DFT results

When an Si2=N• dangling bond near the Si₃N₄/polar GaN interfaces (4.8 Å into the amorphous Si3N4 from interface 2, the N face, (000-1), of GaN against Si3N4, total charge 0, reaction: N-H + H′2 → N-H′ + HH′) is calculated with HISS (remark: one path at one site in one model; not checked against measurements), the energy of the final state relative to the initial state is 0.00 eV.